P4/mmm TiAlN2(001) [rock salt (100)]/P6/mmm LaGa2(10-12) interface; r2SCAN+rVV10; work of separation per unit area: 1.67 J/m^2; shortest nearest-neighbor distance across the interface: 2.28 Å; ΔΦ (TiAlN2 relative to LaGa2): -2.38 eV
Im-3m Ta(110)/P2/c GdTaO4(010) interface; r2SCAN+rVV10 (remark: this method failed a lab check: work of separation); work of separation per unit area: 1.80 J/m^2
Pm-3m SrTiO3(100)/P-4m2 InGaP2(100) [zincblende (110)] interface, fit 3; r2SCAN+rVV10; work of separation per unit area: 0.770 J/m^2; shortest nearest-neighbor distance across the interface: 2.16 Å; interface dipole: -2.49 eV
I-42d ZnSnP2(110)/Fm-3m SrF2(110) interface; r2SCAN+rVV10; work of separation per unit area: 0.748 J/m^2; shortest nearest-neighbor distance across the interface: 2.14 Å; interface dipole: 2.23 eV
P-3m1 Nd2O2S(01-11)/I-42m Zr3GeO8(101) interface; r2SCAN+rVV10; work of separation per unit area: 1.29 J/m^2; shortest nearest-neighbor distance across the interface: 2.03 Å; interface dipole: 0.0633 eV
Fm-3m LuS(100) on Fm-3m BaSe(100); r2SCAN+rVV10 (remark: this method failed a lab check: work of separation); work of separation per unit area: 0.517 J/m^2
I4/mmm In(001)/C2/m CuAl(11-2) interface, fit 4; r2SCAN+rVV10; work of separation per unit area: 1.84 J/m^2; shortest nearest-neighbor distance across the interface: 2.63 Å; ΔΦ (In relative to CuAl): -0.131 eV
Pm-3m Ti3AlC(100) on R-3m LaCuO2(01-12); r2SCAN+rVV10 (remark: this method failed a lab check: work of separation); work of separation per unit area: 2.04 J/m^2
Im-3 IrAs3(100)/Fm-3m MgO(100) interface; r2SCAN+rVV10; work of separation per unit area: 0.373 J/m^2; shortest nearest-neighbor distance across the interface: 3.00 Å; interface dipole: 0.518 eV
Na(110) on LaAlO3(11−20); r2SCAN+rVV10 (remark: this method failed a lab check: a work of adhesion's change between two substrates); interface separation energy: 0.580 J/m^2; interfacial work of adhesion (bounded above by 2γ of the metal): 0.526 J/m^2; wetting angle: 0 degrees
Imm2 Cu2SnTe3(101) on I4/mmm BaO2(001); r2SCAN+rVV10 (remark: this method failed a lab check: work of separation); work of separation per unit area: 0.590 J/m^2
Pm-3m ScPt3(100)/Ia-3d Y3Al5O12(100) interface; r2SCAN+rVV10 (remark: this method failed a lab check: work of separation); work of separation per unit area: 1.76 J/m^2
R-3m Pt2Te3(0001)/P-31m Li2ZrF6(10-10) interface; r2SCAN+rVV10 (remark: this method failed a lab check: work of separation); work of separation per unit area: 0.248 J/m^2
Ir(001) on Y2O3(110); r2SCAN+rVV10 (remark: this method failed a lab check: a work of adhesion's change between two substrates); interface separation energy: 2.06 J/m^2; interfacial work of adhesion (bounded above by 2γ of the metal): 2.06 J/m^2; wetting angle: 115 degrees
C2/m HgCdO2(11-1)/I-42d CuGaSe2(110) interface; r2SCAN+rVV10; work of separation per unit area: 0.714 J/m^2; shortest nearest-neighbor distance across the interface: 1.91 Å; interface dipole: -0.500 eV
Ni(111) on ZrSiO4(101); r2SCAN+rVV10 (remark: this method failed a lab check: a work of adhesion's change between two substrates); interface separation energy: 1.46 J/m^2; interfacial work of adhesion (bounded above by 2γ of the metal): 1.46 J/m^2; wetting angle: 114 degrees
Pm-3m SrTl(100)/Fm-3m TaN(100) interface, fit 2; r2SCAN+rVV10; work of separation per unit area: 1.27 J/m^2; shortest nearest-neighbor distance across the interface: 2.51 Å; ΔΦ (SrTl relative to TaN): 0.803 eV
Cm InGa3N4(010) [wurtzite (11-20)]/Cmc2_1 Ca3Ti2O7(100) interface, fit 2; r2SCAN+rVV10; work of separation per unit area: 2.37 J/m^2; shortest nearest-neighbor distance across the interface: 2.02 Å; interface dipole: 3.21 eV
NiCl2O8 bilayer; r2SCAN+rVV10; separation energy per unit area: 0.187 J/m^2; shear stiffness per unit area: 58.1 GPa/nm; vdW gap between facing atomic planes: 0.763 Å
I4_1/amd Sn(101)/P4/mmm TiAlN2(001) [rock salt (100)] interface; r2SCAN+rVV10; work of separation per unit area: 1.45 J/m^2; shortest nearest-neighbor distance across the interface: 2.88 Å; ΔΦ (Sn relative to TiAlN2): 2.70 eV
P6_3/mmc C(0001)/R-3c RhF3(0001) interface; r2SCAN+rVV10 (remark: this method failed a lab check: work of separation); work of separation per unit area: 0.592 J/m^2
P-4m2 InGaP2(001) [zincblende (100)]/Fm-3m MnSe(100) interface; r2SCAN+rVV10; work of separation per unit area: 1.01 J/m^2; shortest nearest-neighbor distance across the interface: 2.63 Å; interface dipole: 0.328 eV
R-3m Ge4As2Te7(0001) on R-3m Bi2Se3(0001); r2SCAN+rVV10; work of separation per unit area: 0.327 J/m^2; shortest nearest-neighbor distance across the interface: 3.74 Å; interface dipole: -0.203 eV
Pm-3n V3Ge(111)/P6_3/mmc Lu(0001) interface, fit 2; r2SCAN+rVV10; work of separation per unit area: 3.46 J/m^2; shortest nearest-neighbor distance across the interface: 2.71 Å; ΔΦ (V3Ge relative to Lu): 0.594 eV